According to r²SCAN+rVV10, the etch step CH2F2(g) → CH2F (on 1 O) + F (on 2 Ga), with the surface's O-Ga formed (CH2F2 breaking its C-F bond) on unpassivated β-Ga2O3 (010) surface (lateral cell size: 1.37 nm²) (remark: the surface is metastable, as it has a lower form) has a scissile F–C bond length in the transition structure of 1.91 Å and a lower bound for the imaginary wavenumber at the transition state of 313 cm^-1.